According to RPBE, B diffusion along the Σ19 (116)[1-10] symmetric tilt grain boundary in bcc Mo (remark: the same calculation in r2SCAN missed its lab check; may depend on the cell's width) has an Em(B_i) along [33-1] of 3.01 eV.
At the r²SCAN level, BAs [F-43m] (under equibiaxial tensile strain in the (111) plane, relaxed along the normal) shows a change in volume when biaxially strained by 24% of 48.2 %.